Computed values

r²SCAN+D3(BJ) run on monoclinic Sc2STe2 (Cm, no. 8) finished: mean distance from the Sc site to its first shell of neighbours = 2.744 Å